Simulation summary

[r²SCAN+rVV10] (0001)-oriented wurtzite Al0.86Sc0.14N between shorted (111)-oriented copper electrodes, 8 cation planes thick, ordered alloy with zigzag chains of the rarer cation, fcc Cu strained to fit the film, abrupt single-domain model, at the interface that the polarization points toward (remark: not checked against measurements): areal density of contacts from the film's Al to the electrode's Cu = 29.6 per nm², shortest length of contacts from the film's Al to the electrode's Cu = 2.59 Å, mean length of contacts from the film's Al to the electrode's Cu = 2.77 Å, areal density of contacts from the film's Sc to the electrode's Cu = 11.5 per nm², shortest length of contacts from the film's Sc to the electrode's Cu = 2.60 Å, mean length of contacts from the film's Sc to the electrode's Cu = 3.25 Å
[r²SCAN+rVV10] a shorted capacitor of wurtzite AlN (0001) between Cu(110) electrodes, 8 cation planes thick, fcc Cu strained to fit the film, abrupt single-domain model, at the interface that the polarization points toward (remark: not checked against measurements): areal density of contacts from the film's Al to the electrode's Cu = 21.6 per nm², shortest length of contacts from the film's Al to the electrode's Cu = 2.41 Å, mean length of contacts from the film's Al to the electrode's Cu = 2.65 Å